DFT results

pair of neutral Zn and Ga atoms in vacuum, lowest electronic state found, relative to the separate atoms / scalar-relativistic PBE0 (remark: not checked against measurements) / interatomic potential at 2 Å: 0.964 eV / interatomic potential at 2.2 Å: 0.095 eV / interatomic potential at 2.4 Å: -0.255 eV
pair of neutral Al and Rb atoms in vacuum, lowest electronic state found, relative to the separate atoms / scalar-relativistic ωB97M-V (remark: not checked against measurements) / interatomic potential at 0.5 Å: 1007.8 eV / interatomic potential at 0.6 Å: 575.9 eV / interatomic potential at 0.7 Å: 343.4 eV / interatomic potential at 0.8 Å: 220.2 eV / interatomic potential at 0.9 Å: 149.9 eV / interatomic potential at 1 Å: 105.1 eV
pair of neutral Rh and Os atoms in vacuum, lowest electronic state found, relative to the separate atoms / scalar-relativistic MP2 (remark: not checked against measurements; lacks spin-orbit coupling, which matters here; far from CCSD(T), as second order isn't enough) / interatomic potential at 1.5 Å: 13.71 eV / interatomic potential at 1.6 Å: 5.624 eV / interatomic potential at 1.8 Å: -1.618 eV
pair of neutral Si and Co atoms in vacuum, lowest electronic state found, relative to the separate atoms / scalar-relativistic Hartree-Fock (remark: not checked against measurements) / interatomic potential at 0.2 Å: 7241.5 eV / interatomic potential at 0.25 Å: 4618.3 eV / interatomic potential at 0.3 Å: 3015.8 eV / interatomic potential at 0.35 Å: 2039.1 eV / interatomic potential at 0.4 Å: 1429.5 eV / interatomic potential at 0.45 Å: 1028.3 eV
pair of neutral V and Rh atoms in vacuum, lowest electronic state found, relative to the separate atoms / scalar-relativistic CCSD(T) (remark: not checked against measurements) / interatomic potential at 0.3 Å: 6946.2 eV / interatomic potential at 0.35 Å: 4648.3 eV / interatomic potential at 0.4 Å: 3245.4 eV / interatomic potential at 0.45 Å: 2332.6 eV / interatomic potential at 0.5 Å: 1716.3 eV / interatomic potential at 0.7 Å: 534.2 eV
pair of neutral C and Ga atoms in vacuum, lowest electronic state found, relative to the separate atoms / scalar-relativistic CCSD(T) (remark: not checked against measurements) / interatomic potential at 0.125 Å: 8949.7 eV / interatomic potential at 0.15 Å: 6460.9 eV / interatomic potential at 0.2 Å: 3659.9 eV / interatomic potential at 0.25 Å: 2269.8 eV / interatomic potential at 0.3 Å: 1517.2 eV / interatomic potential at 0.35 Å: 1068.5 eV
pair of neutral Fe and Ru atoms in vacuum, lowest electronic state found, relative to the separate atoms / scalar-relativistic MP2 (remark: not checked against measurements) / interatomic potential at 0.7 Å: 533.8 eV / interatomic potential at 0.8 Å: 297.2 eV / interatomic potential at 0.9 Å: 171.0 eV / interatomic potential at 1.1 Å: 56.19 eV / interatomic potential at 1.2 Å: 29.28 eV
pair of neutral B and Pb atoms in vacuum, lowest electronic state found, relative to the separate atoms / scalar-relativistic MP2 (remark: not checked against measurements) / interatomic potential at 0.3 Å: 2680.4 eV / interatomic potential at 0.35 Å: 1825.7 eV / interatomic potential at 0.4 Å: 1283.8 eV / interatomic potential at 0.45 Å: 931.8 eV / interatomic potential at 0.5 Å: 693.9 eV / interatomic potential at 0.6 Å: 399.5 eV
pair of neutral Co and Pt atoms in vacuum, lowest electronic state found, relative to the separate atoms / scalar-relativistic LDA (remark: not checked against measurements) / interatomic potential at 0.35 Å: 7488.0 eV / interatomic potential at 0.4 Å: 5063.7 eV / interatomic potential at 0.45 Å: 3547.1 eV / interatomic potential at 0.5 Å: 2551.0 eV / interatomic potential at 0.6 Å: 1361.4 eV / interatomic potential at 0.7 Å: 737.5 eV
pair of neutral S and Rb atoms in vacuum, lowest electronic state found, relative to the separate atoms / scalar-relativistic CCSD(T) (remark: not checked against measurements) / interatomic potential at 0.5 Å: 1181.8 eV / interatomic potential at 0.6 Å: 666.5 eV / interatomic potential at 0.7 Å: 412.4 eV / interatomic potential at 0.8 Å: 272.3 eV / interatomic potential at 0.9 Å: 183.9 eV / interatomic potential at 1 Å: 123.9 eV
an isolated pair of neutral Mo and W atoms, lowest electronic state found, relative to the separate atoms / scalar-relativistic LDA (remark: not checked against measurements) / interatomic potential at 0.8 Å: 611.1 eV / interatomic potential at 0.9 Å: 357.8 eV / interatomic potential at 1 Å: 210.1 eV
pair of neutral P and Hf atoms in vacuum, lowest electronic state found, relative to the separate atoms / scalar-relativistic MP2 (remark: not checked against measurements; lacks spin-orbit coupling, which matters here) / interatomic potential at 0.9 Å: 190.0 eV / interatomic potential at 1 Å: 119.5 eV / interatomic potential at 1.1 Å: 75.24 eV / interatomic potential at 1.4 Å: 19.02 eV / interatomic potential at 1.5 Å: 11.05 eV / interatomic potential at 1.6 Å: 5.750 eV
pair of neutral O and Bi atoms in vacuum, lowest electronic state found, relative to the separate atoms / scalar-relativistic LDA (remark: not checked against measurements) / interatomic potential at 0.2 Å: 10432.7 eV / interatomic potential at 0.25 Å: 6487.3 eV / interatomic potential at 0.3 Å: 4198.8 eV / interatomic potential at 0.35 Å: 2838.3 eV / interatomic potential at 0.4 Å: 1994.8 eV / interatomic potential at 0.45 Å: 1440.9 eV
pair of neutral Sn and Cs atoms in vacuum, lowest electronic state found, relative to the separate atoms / scalar-relativistic LDA (remark: not checked against measurements) / interatomic potential at 0.8 Å: 766.2 eV / interatomic potential at 0.9 Å: 487.6 eV / interatomic potential at 1 Å: 312.5 eV / interatomic potential at 1.1 Å: 204.9 eV / interatomic potential at 1.2 Å: 138.0 eV / interatomic potential at 1.3 Å: 94.98 eV
pair of neutral Cl and Re atoms in vacuum, lowest electronic state found, relative to the separate atoms / scalar-relativistic r2SCAN (remark: not checked against measurements) / interatomic potential at 0.7 Å: 565.6 eV / interatomic potential at 0.8 Å: 343.3 eV / interatomic potential at 0.9 Å: 210.4 eV
pair of neutral Te and Au atoms in vacuum, lowest electronic state found, relative to the separate atoms / scalar-relativistic r2SCAN (remark: not checked against measurements) / interatomic potential at 0.4 Å: 8801.1 eV / interatomic potential at 0.45 Å: 6144.8 eV / interatomic potential at 0.5 Å: 4445.6 eV / interatomic potential at 0.6 Å: 2493.3 eV / interatomic potential at 0.7 Å: 1442.7 eV / interatomic potential at 0.8 Å: 861.5 eV